Simulation summary

* InGaZnO4 in the amorphous state, In atom (neighbours O at 2.11, 2.16, 2.16, 2.18 and 2.27 Å; nearest metal Zn at 3.05 Å; 2.26 Å from the defect) at an O vacancy (charge +1; the missing O was bonded to 3 In and 1 Ga; nearest metals In at 2.1 Å, In at 2.3 Å, Ga at 2.3 Å, In at 2.5 Å and Ga at 3.4 Å): HSE06 on r2SCAN geometries (remark: a learned potential made the glass; it may ionize in a larger cell; this form is never the stable one in HSE06) spin-up minus spin-down s-electron count in the atomic PAW sphere 0.033 electrons, p-projected spin density integrated over the atomic PAW sphere 0.012 electrons, d component of the site-projected spin magnetisation (PAW sphere) 0.004 electrons